Calculated properties

When the neutral Li_i defect in rhombohedral ordered ScGa0.5Al0.5O3 in R3 (periodic cell with 40 atoms) is calculated with vdW-DF2 (remark: doubtful), the total magnetic moment per cell is 1 μ_B and the maximum local spin moment is 0.288 μ_B.
We ran r2SCAN on tetragonal Pd2LaSb2 in P4/nmm and found that its density of states N(E) averaged over approximately E_F ± 0.4 eV is 0.374 states/eV per atom.
We ran PBEsol on orthorhombic TaTiSi4 in Amm2 and found that its volume per atom is 14.3 Å³ per atom.
We ran HSE06@PBE on wurtzite cadmium telluride(10-10) in P63mc (7.9 Å slab) and found that its ionization potential is 5.68 eV. In the lab, CdTe (phase not stated) shows an ionisation energy of 5.78 eV (photothreshold).
We ran PET-MAD-S 1.6+D3(BJ) (machine-learned potential) on monoclinic ICl3F12 in Cm and found that its formation energy per atom is -0.91 eV atom⁻¹.
When monoclinic Zn3Mg4O7 in C2/m is calculated with SevenNet-l3i5 (machine-learned potential), the volume per atom is 9.9 Å³ per atom.
We ran r2SCAN on monoclinic ordered Mg0.5Zn0.25Cd0.25SnO3 in Pm (remark: doubtful: it includes the strain energy of another functional's geometry) and found that its mixing enthalpy with respect to Pmc21 MgZnSn2O6 and Pmc21 MgCdSn2O6 is 3.202 meV per atom.
We ran PBE on hexagonal WHfN2(11-20) in P-6m2 (4.4 Å slab) and found that its work function φ is 4.01 eV.